Si: the Si(001) surface with 1 B, 2 P and 1 H added, structure d113ac
functional: PBEsol
energy change from the start: -1.85 eV